Computed values

Q: What does r2SCAN give for wurtzite AlN co-doped with Ca (8.33% of cation sites) and Ge (8.33% of cation sites) (no applied stress, one SQS realization with cell contents Al40Ca4Ge4N48)?
A: The longitudinal wave velocity along the c axis at constant electric displacement is 10.07 km/s.

Q: What does r2SCAN+rVV10 give for a free-standing (110) slab of polar orthorhombic (Pca21) Hf0.5Zr0.5O2 with 3 cation layers ([001] polar axis, Hf and Zr on alternating atomic planes, pristine surfaces) (remark: not checked against measurements; it may have no barrier to the lower form; only metastable; the k-mesh can miss a band edge)?
A: The electron affinity from the bulk band edge for the surface with the higher vacuum level is 1.31 eV and the electron affinity from the bulk CBM at the surface with the lower vacuum level is 1.28 eV.

Q: What does ωB97M-V/C-PCM//B3LYP-D4 give for the oxidation of the Ge–Ge bond in the germanium cluster model GeH2(GeH3)–GeH3 by ClO⁻ in aqueous solution (one-step oxidation pathway at c_etchant = 1 M, model with 3 additional explicit H₂O) (remark: this method missed its lab check; the change with temperature is unreliable; ωB97M-V's barriers for Ge and SiGe are far above those from measured etch rates)?
A: The log10 of the per-bond transition state theory rate in s⁻¹ at 80 °C in 1 M etchant is -6.6.

Task: estimate the LAK with a full core hole on r2SCAN geometries result for an O atom (neighbours In at 2.02 Å (which has 4 O), In at 2.06 Å (5 O), In at 2.23 Å (6 O)) in amorphous indium gallium zinc oxide with an atomic ratio of In:Ga:Zn = 4:1:1 (pristine, quenched model 1, 1 eV broadening, energies calibrated against the measured ZnO peak) (remark: not checked against measurements; a learned potential made the glass).
Answer: O K-edge XANES peak height (absolute cross section, peak 1 of 4) 0.76 Mb, O K-edge absorption cross section at the 2nd of 4 peaks 0.75 Mb, O K-edge absorption cross section at the 3rd of 4 peaks 0.76 Mb and σ_peak (O K-edge, peak 4 of 4) 0.40 Mb

Task: estimate the r2SCAN with HSE06 band edges result for the point defect Si_O in trigonal yttrium oxyfluoride (remark: an unsure finite-size correction; such peaks were too low in GaN).
Answer: PL peak position for radiative hole capture by the +2 charge state 2.40 eV

Task: estimate the CCSD(T)//ωB97X-D3(BJ) result for the gas-phase dissociative electron attachment e⁻ + MeCpH → MeCp + H⁻ (parent molecule: 1-methylcyclopentadiene) (remark: not checked against measurements).
Answer: thermochemical threshold at 0 K 2.73 eV

Q: What does rev-vdW-DF2 give for Hf(OEt)4 adsorbed on Mo(110), with half a layer of O in threefold hollows (2×1) (adsorbed as the whole molecule, 0.55 per square nanometre) (remark: not checked against measurements; counts from the monomer, though the vapour can be largely dimers)?
A: The E_ad (negative values indicate attraction to the surface) is -2.68 eV.

Q: What does HSE06 give for the point defect Cu_Si in sinoite (disilicon dinitride oxide) (charge 0, spin 3/2, about C1 symmetry, nucleus: O with 1 Si at 1.60 Å and 1 Cu at 1.81 Å, 1.81 Å from the atom with the most spin)?
A: The principal component of A(¹⁷O) with the smallest absolute value is -6.77 MHz, the ¹⁷O A-tensor eigenvalue of intermediate magnitude is -18.2 MHz, the ¹⁷O A-tensor eigenvalue of largest magnitude is -26.1 MHz and the core spin-polarisation contribution to A_iso(¹⁷O) is 8.13 MHz.

Q: What does r2SCAN+rVV10 give for an inhibitor layer of 1,3-dimethylimidazol-2-ylidene (bound by IMe + H* → C5H9N2*) on amorphous SiO2 with 4.1 OH per nm² (1.45 nm² cell) (remark: this method missed its lab check on layers' densities and losses; one more molecule would fit; one patch of a glass that a learned potential made; the slab has a lower form)?
A: The saturation density of molecules, until sites are exhausted or further molecules bind over 0.6 eV more weakly than the first is 0.7 molecules per nm².

Task: estimate the r2SCAN-D4//PBE0-D3(BJ) result for the gas-phase reaction GaBr3(OH2) → GaBr3 + H2O (remark: this method missed its lab check).
Answer: bond dissociation enthalpy at 298 K 73.2 kJ mol⁻¹

Task: estimate the PBEsol result for erbium-doped wurtzite GaN (8.33% of cation sites) (fully relaxed, one Ga44Er4N48 SQS, lowest unconstrained polarization switching pathway found for 48 f.u.) (remark: not checked against measurements).
Answer: switching barrier E_b 97.6 meV per formula unit

Q: What does r2SCAN give for a Ga atom (neighbours O at 1.86, 1.86, 1.89 and 1.89 Å; H at 2.07 Å; nearest metal In at 2.98 Å; 2.07 Å from the defect) at interstitial H (charge 0; as H on metal; nearest metals Ga at 2.1 Å, Ga at 2.1 Å, Ga at 2.6 Å, Ga at 3.0 Å and Ga at 3.1 Å) in amorphous oxide of In and Ga in the atomic ratio 1:5 (remark: a learned potential made the glass; this form is never the stable one in HSE06)?
A: The s-like net spin within the atom's PAW radius is -0.007 electrons, the p-electron spin moment of the atom within its PAW sphere is -0.004 electrons and the d spin density integrated over the atom's PAW sphere is 0.012 electrons.

Q: What does r2SCAN + SOC + Boltzmann transport with a constant mean free path give for HfNi2Si2 (I4/mmm) (r2SCAN lattice parameters and atomic positions) (remark: the same calculation in r2SCAN missed its lab check)?
A: The ordinary low-field Hall coefficient R_H for B ∥ a at 295 K (negative for electrons) is 1.02 ×10⁻¹⁰ m³/C, the ordinary weak-field Hall coefficient at 295 K with the field along the c axis (negative for electron-like carriers) is 0.186 ×10⁻¹⁰ m³/C and the direction-averaged initial slope dρ_H/dB of the ordinary Hall resistivity at 295 K (negative if electron-like) is 0.743 ×10⁻¹⁰ m³/C.

Q: What does LAK on r2SCAN geometries give for an O atom (bonded to 1 In, 1 Ga and 2 Zn; 2.98 Å from the defect) at an O vacancy holding one H (charge -1; as H on metal; the missing O was bonded to 1 In and 2 Zn; nearest metals Zn at 1.9 Å, In at 2.2 Å, Zn at 2.4 Å, Ga at 3.0 Å and Zn at 3.5 Å) in a-InGaZnO4 (remark: such values missed their lab check; a learned potential made the glass; metals trap two of the electrons, and in HSE06 such forms are almost never as stable as charge +1)?
A: The electric quadrupole coupling constant C_Q of the O-17 nucleus is 3.18 MHz.

Q: What does rev-vdW-DF2 give for Cl in place of one Si atom in the top plane of the Co/Si-terminated CoSi2(110) surface (Cl relaxes off the site) (remark: metastable, as the impurity lies lower away from the site)?
A: The vertical offset of Cl above the highest atoms of the clean substrate is 1.20 Å, the off-site displacement of Cl is 1.27 Å, the closest chlorine–cobalt contact distance is 2.36 Å, the closest chlorine–silicon contact distance is 2.87 Å, the Cl Bader charge is -0.52 e and the maximum relaxation distance of any host atom is 0.17 Å.

Q: What does r2SCAN give for the point defect C_i in 4H-silicon carbide (spin-polarized, total moment 2 μB at charge state 0 and 1 μB at charge state -1, not the lowest-energy structure but a metastable one at charge state 0) (remark: this method missed its lab check)?
A: The transition level ε(0/−1) measured from the VBM is 2.10 eV and the transition level ε(0/−1) measured down from the CBM is 0.51 eV.

Q: What does ωB97X-D3(BJ) give for gaseous TiF4(PMe3) (name: tetrafluoro(trimethylphosphine)titanium)?
A: The Ti–F interatomic distance (central atom to ligand) is 1.776 Å, the interatomic distance d(Ti-P) is 2.643 Å, the smallest F–Ti–F bond angle is 98 degrees, the ∠(F–Ti–F)_max is 118 degrees, the smallest fluorine–titanium–phosphorus angle is 82 degrees and the largest angle subtended at Ti by F and P is 180 degrees.

Q: What does HSE06 on r2SCAN geometries give for an O atom (bonded to 4 In; 3.98 Å from the defect) (the higher in coupling of 2 such) at an O vacancy holding one H (charge +1; as H on metal; the missing O was bonded to 3 In; nearest metals In at 2.3 Å, In at 2.7 Å, In at 2.8 Å, In at 2.8 Å and In at 3.6 Å) in a-In2O3 (remark: such values missed their lab check; a learned potential made the glass)?
A: The electric quadrupole coupling constant C_Q of the O-17 nucleus is 2.05 MHz.

Task: estimate the B2GP-PLYP-D3(BJ)//ωB97X-D3(BJ) result for the gas-phase dissociative ionization e⁻ + Ge(SiMe3)Cl3 → GeCl3⁺ + SiMe3 + 2 e⁻ (remark: not checked against measurements).
Answer: thermochemical threshold at 0 K 11.93 eV

Q: What does r2SCAN+rVV10 give for a surface Ti atom (bonded to 6 N; 3.5 Å below the surface's top heavy atom; one of 12 alike) of TiN(111) with a full NH adlayer extending the nitrogen sublattice (remark: an idealized termination)?
A: The smallest bonded Ti–N distance is 2.11 Å and the longest Ti–N bond is 2.12 Å.

Task: estimate the B3LYP-D4/C-PCM with no outer waters result for aqueous [RuO2F2(H2O)] (trigonal bipyramidal, triplet).
Answer: highest harmonic frequency 3764 cm^-1

Q: What does PBE0-D3(BJ)//ωB97X-D3(BJ) give for electron-impact cracking of Ru(CO)3(PF3) gas to Ru(CO)3⁺ + PF3 + 2e⁻ (remark: not checked against measurements)?
A: The thermochemical threshold at 0 K is 9.22 eV.

Q: What does LAK give for a stack of amorphous ZrO2 between Pt(111) electrodes (remark: one small model of the interface; run without spin)?
A: The excess Bader electrons on the electrode per unit interface area is 0.58 per nm².

Task: estimate the HSE06 on r2SCAN+rVV10 geometries result for antipolar orthorhombic (Pbca) ZrO2 with Dy on 6.25% of the cation sites and compensating vacancies on 1.56% of the O sites (stress-free, one quasi-random Zr30Dy2O63 cell) (remark: not checked against measurements; 4f levels left out).
Answer: offset of the highest occupied level from that of the polar Pca2_1 phase, aligned at the anions -0.10 eV and anion-aligned conduction band edge, with the polar Pca21 phase's conduction band edge as zero -0.01 eV

Q: What does r2SCAN give for MgPd5P (P4/mmm) (remark: not checked against measurements)?
A: The specific Sharvin conductance, (001) plane is 0.453 ×10¹⁵ S/m², the specific Sharvin conductance, (100) plane is 0.337 ×10¹⁵ S/m², the specific Sharvin conductance, (110) plane is 0.361 ×10¹⁵ S/m², the specific Sharvin conductance, (101) plane is 0.405 ×10¹⁵ S/m², the specific Sharvin conductance, (111) plane is 0.402 ×10¹⁵ S/m² and the average Sharvin conductance per unit area over all plane orientations is 0.410 ×10¹⁵ S/m².

Q: What does B2GP-PLYP-D3(BJ)//ωB97X-D3(BJ) give for gaseous CoO(OH)2 (name: dihydroxooxocobalt)?
A: The sextet energy relative to the quartet (without ZPE) is 0.32 eV.

Q: What does ωB97M-V//ωB97X-D3(BJ) give for electron-impact cracking of Pt(CO)4 gas to Pt(CO)3⁺ + CO + 2e⁻ (remark: not checked against measurements; far from the other functionals)?
A: The thermochemical threshold at 0 K is 8.98 eV.

Q: What does transition-state theory on optB88-vdW//r2SCAN+rVV10 give for the reaction AlMe2(OiPr) → AlC4H10O* + CH3* (AlMe2(OiPr) = isopropoxodimethylaluminium) on clean W(110) surface (A = 1.13 nm², P = 10 Pa) (remark: r2SCAN+rVV10 missed its lab check on sticking probabilities; an unconfirmed saddle; the product can fall back, so it assumes a further step that takes 1 s; with estimated vibrations)?
A: The log10 of the site-normalized net reaction rate in s⁻¹ at 150 °C, with competing channels neglected is 3.7, the log10 of the site-normalized net reaction rate in s⁻¹ at 250 °C, with competing channels neglected is 3.0, the log10 of the site-normalized net reaction rate in s⁻¹ at 350 °C, with competing channels neglected is 2.6 and the log10 of the site-normalized net reaction rate in s⁻¹ at 450 °C, with competing channels neglected is 2.2.

Task: estimate the r2SCAN+rVV10 result for acetone adsorbed on diamond(100)-(2×1), with one H on each dimer atom (adsorbed as the whole molecule, 0.99 per square nanometre).
Answer: nearest nonbonded approach of adsorbate C to surface H 2.60 Å

Q: What does transition-state theory on ωB97M-V//r2SCAN+rVV10 give for the reaction GaCl3(g) + H* → GaCl2* + HCl(g) (exchange with a surface group; the two bonds swap partners) at a surface Si atom on H-covered Si(111) (1.15 nm² cell) (remark: not checked against measurements)?
A: The decadic logarithm of the rate per available site in 1/s, from the gas phase over the barrier, at 1 Torr and 400 °C is -5.7, the decadic logarithm of the rate per available site in 1/s, from the gas phase over the barrier, at 1 Torr and 600 °C is -3.8, the decadic logarithm of the rate per available site in 1/s, from the gas phase over the barrier, at 1 Torr and 800 °C is -2.6, the decadic logarithm of the rate per available site in 1/s, from the gas phase over the barrier, at 1 Torr and 1000 °C is -1.7, the log10 of the rate constant in s⁻¹ from the adsorbed state at 400 °C is 1.4 and the log10 of the rate constant in s⁻¹ from the adsorbed state at 600 °C is 4.1.

Q: What does PBE0-D3(BJ)//ωB97X-D3(BJ) give for gaseous MoCl5(NMe3) (name: pentachloro(trimethylamine)molybdenum) (remark: not checked against measurements)?
A: The vertical IE is 8.56 eV, the adiabatic IE to a weakly bound cationic complex of fragments is 7.99 eV, the vertical EA is 3.49 eV, the AEA is 3.84 eV and the anion vertical detachment energy is 3.99 eV.

Q: What does harmonic transition-state theory on optB88-vdW//rev-vdW-DF2 give for the reaction HCOOH* → HCOO* + H* on Rh(111) precovered with 1.9 (Cp) per nm² (1.57 nm² cell) (remark: the same calculation in rev-vdW-DF2 missed its lab check on clean surfaces' barriers; any barrier to entering the layer is left out)?
A: The decadic logarithm of the reactive sticking coefficient at 300 °C in the absence of blocking by the layer is 0.0.